Calculated properties

rhombohedral Sn2Ge3Se2Te3 [R3m] by SCAN (remark: doubtful: it includes the strain energy of another functional's geometry) => ΔE_f -0.2 eV/atom
tetragonal NaAlSe2 [I-42d] by PBEsol => ΔE_f -1.0 eV/atom
tetragonal CaPd4In2 [P42/mnm] by PET-OMAD-S (machine-learned potential) => ΔE_f -0.5 eV/atom
orthorhombic Ca3Hf2TiIr3Ga3 [Imm2] by TM (remark: doubtful: it includes the strain energy of another functional's geometry) => ΔE_f -0.4 eV/atom